Calculated properties

Q: What does DFT (r2SCAN) give for Zr3Se in P4/nmm?
A: The total magnetic moment per atom is 0.00 μ_B/atom.

Task: estimate the DFT (r2SCAN) result for LiFe2Al in #139 (remark: the magnetic order is undecided).
Answer: total magnetic moment per atom 0.00 μ_B/atom